Calculated properties

At the transition-state theory on r2SCAN+rVV10 level, trimethylaluminium adsorbed on a full inhibitor layer of acetic acid (bound by AcOH + OH* → C2H3O2* + H2O; 3.4 per nm²) on amorphous SiO2 surface with an OH density of 4.1 nm⁻² (10 Pa gas pressure, 1.45 nm² cell) (remark: not checked against measurements; one patch of a glass that a learned potential made; the slab has a lower form; with estimated vibrations) shows a log10(equilibrium coverage) of the molecularly adsorbed species at 250 °C, as a fraction of sites and with reactions neglected of -2.7.
At the transition-state theory on rev-vdW-DF2//r2SCAN+rVV10 level, MoO2Cl2 adsorbed on a full inhibitor layer of HCOOH (bound by HCOOH + NH2* → CHO2* + NH3; 4.3 per nm²), less one molecule per cell, on amorphous Si3N4 with 4.3 NH2 and 4.3 NH per nm² (1.16 nm² cell, gas at 10 Pa) (remark: not checked against measurements; one patch of a glass that a learned potential made; the slab has a lower form; with estimated vibrations) shows a log10(equilibrium coverage) of the molecularly adsorbed species at 400 °C, as a fraction of sites and with reactions neglected of -6.0.
At the transition-state theory on optB88-vdW//r2SCAN+rVV10 level, methoxo(methyl)bis(methylcyclopentadienyl)hafnium adsorbed on a full inhibitor layer of ethanol (bound by EtOH → C2H5O* + ½ H2; 5.7 per nm²) on bare Ru(0001) (1.57 nm² cell, gas at 10 Pa) (remark: not checked against measurements; with estimated vibrations) shows a log10(equilibrium coverage) of the molecularly adsorbed species at 250 °C, as a fraction of sites and with reactions neglected of -7.7.
At the transition-state theory on r2SCAN+rVV10 level, Mo(C6H6)2 adsorbed on a full inhibitor layer of acetylacetone (enol) (bound by Hacac → C5H7O2* + ½ H2; 2.7 per nm²) on bare tungsten(110) (10 Pa gas pressure, 1.48 nm² cell) (remark: not checked against measurements; a structure isn't fully relaxed; with estimated vibrations) shows a log10(equilibrium coverage) of the molecularly adsorbed species at 250 °C, as a fraction of sites and with reactions neglected of -7.0.
At the transition-state theory on rev-vdW-DF2//r2SCAN+rVV10 level, bis(cyclopentadienyl)dihydridomolybdenum adsorbed on a full inhibitor layer of bis(dimethylamino)dimethylsilane (bound by SiMe2(NMe2)2 → SiC4H12N* + C2H6N*; 1.1 per nm²) on bare TiN(100) surface (10 Pa gas pressure, 1.78 nm² cell) (remark: not checked against measurements; its electronic state is in doubt; with estimated vibrations) shows a log10(equilibrium coverage) of the molecularly adsorbed species at 250 °C, as a fraction of sites and with reactions neglected of -8.3.
According to transition-state theory on optB88-vdW//r2SCAN+rVV10, MoCl5 adsorbed on a full inhibitor layer of pyrrole (bound by pyrrole + OH* → C4H4N* + H2O; 2.7 per nm²), less one molecule per cell, on amorphous Al2O3 surface with an OH density of 7.2 nm⁻² (10 Pa gas pressure, 1.11 nm² cell) (remark: not checked against measurements; one patch of a glass that a learned potential made; the slab has a lower form; with estimated vibrations) has a log10(equilibrium coverage) of the molecularly adsorbed species at 400 °C, as a fraction of sites and with reactions neglected of -0.5.